Computed values

* orthorhombic ZrTiSi2 (space group Pmn2_1, No. 31), (110) face, d_slab = 9.7 Å: PBEsol mean nearest-neighbour distance 2.503 Å, vertical distance between the film's topmost and bottommost nuclei 9.311 Å, shortest interatomic contact 2.399 Å
* tetragonal RuCo3Al4 (space group P4/mmm, No. 123), (110) face, d_slab = 6.1 Å: PBEsol mean nearest-neighbour distance 2.443 Å, vertical distance between the film's topmost and bottommost nuclei 4.165 Å, shortest interatomic contact 2.371 Å
* HfZrNbN3 (space group Imm2), (010) surface, 4.5 Å film: PBEsol mean nearest-neighbour distance 2.188 Å, vertical distance between the film's topmost and bottommost nuclei 2.613 Å, shortest interatomic contact 2.121 Å
* orthorhombic WMo (space group Imma, No. 74), (001) face, d_slab = 18.0 Å: PBE mean nearest-neighbour distance 2.708 Å, vertical distance between the film's topmost and bottommost nuclei 15.61 Å, shortest interatomic contact 2.649 Å
* chalcopyrite MgSnAs2 (space group I-42d, No. 122), (110) face, d_slab = 4.3 Å: PBE mean nearest-neighbour distance 2.559 Å, vertical distance between the film's topmost and bottommost nuclei 3.024 Å, shortest interatomic contact 2.538 Å
* Ca2NF (space group R-3m), (11-20) surface, 3.5 Å film: PBE mean nearest-neighbour distance 2.206 Å, vertical distance between the film's topmost and bottommost nuclei 1.491 Å, shortest interatomic contact 2.193 Å
* tetragonal CaNi2Si2 (space group I4/mmm, No. 139), (100) face, d_slab = 8.0 Å: PBE mean nearest-neighbour distance 2.407 Å, vertical distance between the film's topmost and bottommost nuclei 6.204 Å, shortest interatomic contact 2.241 Å
* MnP-type PdSi, (100) face, d_slab = 11.1 Å: PBEsol mean nearest-neighbour distance 2.406 Å, vertical distance between the film's topmost and bottommost nuclei 10.03 Å, shortest interatomic contact 2.360 Å